DFT results

Crystal & Symmetry & System & Theory & Result \\
\hline
Ni₃Zn₂Al & #123 & - & GGA-PBE & DOS within ~0.2 eV of E_F 0.486 states/eV per atom \\
CuCo₂AlO₄ & #12 & (001) biaxial strain, ε = +1% & GGA-PBE & longest Al–X distance (X = first-shell neighbor) 1.885 Å; lattice strain perpendicular to the (001) planes -0.944 % \\